First-principles data

[r2SCAN-D4//ωB97X-D3(BJ)] the gas-phase dissociative ionization e⁻ + CH2=CMeCOOMe → CH3C(CH2)CO + OCH3⁺ (rearranged) + 2 e⁻, parent molecule: methyl methacrylate: thermochemical onset at 0 K = 11.39 eV
[B2GP-PLYP-D3(BJ)//ωB97X-D3(BJ)] the gas-phase dissociative ionization e⁻ + GaMe2(SiCl3) → GaMe2 + SiCl3⁺ + 2 e⁻ (remark: not checked against measurements): thermochemical onset at 0 K = 10.98 eV